DFT results

[HSE06] MgLaCu2Ga2 (P-3m1), (11-20)-oriented surface, film 8.5 angstroms in thickness (remark: doubtful: it includes the strain energy of another functional's geometry): E_surf = 1.1 J/m^2
[PET-MAD-S 1.6 (machine-learned potential)] YTaN2 (P63/mmc): bulk modulus K = 232 GPa
[TM] MgHf2Zr (P4mm), indium at the magnesium position (InMg), 1 out of 9: average DOS within approximately ±0.4 eV of the Fermi level = 0.922 states/eV per atom
[HSE06] Au5Cu4, (001)-oriented slab, approximately 7 Å thick, with Zn on the outermost Au sites (remark: doubtful): average DOS within approximately ±0.2 eV of the Fermi level = 0.312 states/eV per atom
[r2SCAN+D3(BJ)-ATM] Ga6AlP5As2 (Cm), neutral arsenic vacancy (VAs) (site 2 of 2), supercell size: 42 atoms: total spin magnetic moment of the cell = 1 μ_B, highest spin moment of any atom = 0.180 μ_B
[PBEsol] ZrRh26 (Fm-3m): average DOS within approximately ±0.4 eV of the Fermi level = 1.300 states/eV per atom
[TM] Hf2TaS4Se2 (P-3m1), Cl substituting for S (site 2 of 2), 1 in 16: average DOS within approximately ±0.4 eV of the Fermi level = 0.333 states/eV per atom
[r2SCAN] Y2CuGa (Fm-3m), (110)-oriented surface, film 7.4 angstroms in thickness: electron work function = 3.7 eV
[mBEEF] Ta2RuN3 (P-62m), (10-10)-oriented surface, film 4.4 angstroms in thickness: average DOS within approximately ±0.2 eV of the Fermi level = 0.974 states/eV per atom
[PET-MAD-S 1.6+D3(BJ) (machine-learned potential)] K2PbSnAs2 (P3m1): atomic volume = 31 Å^3/atom
[r2SCAN+D3(BJ)] ordered In0.25Al0.75N (Pm), neutral nitrogen vacancy (VN) (site 6 of 8), supercell size: 32 atoms (remark: doubtful: the moment doesn't fit the electron count, so bands are partly filled on this k-mesh): calculated widest gap in the density of states around EF = 2.289 eV, calculated electronic gap between occupied and empty levels = 0.000 eV
[Stillinger-Weber (force field)] CdHg2Zn2Se5 (R3m): G_Hill = 24.32 GPa, E_VRH = 64.02 GPa, C11 = 100.8 GPa, C12 = 44.01 GPa, C13 = 36.72 GPa, C33 = 88.11 GPa
[HSE06] stannite Cu2HgSnSe4, platinum at the copper position (PtCu), 1 out of 8: calculated electronic gap between occupied and empty levels = 0.000 eV
[PBEsol] CsInVCl6 (P312), (11-20)-oriented surface, film 6.5 angstroms in thickness (remark: not the ground state): electron affinity = 4.2 eV
[r2SCAN] La3Ni (Pnma), (100)-oriented surface, film 3.5 angstroms in thickness: calculated band gap = 0.0 eV
[r2SCAN+rVV10] Y2VO5 (C2/c), indium at the vanadium position (In_V), 1 out of 4: total spin magnetic moment of the cell = 2 μ_B, highest spin moment of any atom = 0.689 μ_B
[PBEsol] Nb2AuC (R3m), (11-20)-oriented surface, film 7.8 angstroms in thickness: average DOS within approximately ±0.2 eV of the Fermi level = 0.722 states/eV per atom
[r2SCAN] Co2NiCu2 (R-3m), (10-11)-oriented surface, film 8.5 angstroms in thickness: net spin moment = 0.9 μ_B/atom
[PET-OMat-S (machine-learned potential)] Hf2Ge (I4/mcm), Ni substituting for Ge, 1 in 8: substitution energy E_sub = 1.2 eV
[vdW-DF3-opt2] Sr2Cu (C2/m) (remark: doubtful: it includes the strain energy of another functional's geometry): ΔHf = -0.1 eV/atom
[EAM (force field)] AuAg5 (P-62m), (10-10)-oriented surface, film 17.1 angstroms in thickness: E_surf = 1.0 J/m^2
[r2SCAN+SOC] Rh4CuAl5 (P4/mmm), (101) surface, 11.6 Å film (remark: doubtful: it includes the strain energy of another functional's geometry): E_surf = 2.6 J/m^2
[r2SCAN] La6ZnIn (I4/mmm), (100)-oriented surface, film 13.2 angstroms in thickness: electron work function = 3.0 eV
[HSE06] Cd2HgZn5S8 (P1), neutral zinc vacancy (VZn) (site 4 of 5), supercell size: 32 atoms: calculated widest gap in the density of states around EF = 2.405 eV, calculated electronic gap between occupied and empty levels = 0.000 eV